Computed values

[PBEsol at r2SCAN's lattice] wurtzite GaN in P63mc, Al on Ga's site next to Si on Ga's site, charge +1, Cs symmetry (remark: further local modes may be missing): interatomic distance d_Si–N from the defect Si, averaged over 4 adjacent N atoms = 1.791 Å, interatomic distance d_Al–N from the defect Al, averaged over 4 adjacent N atoms = 1.911 Å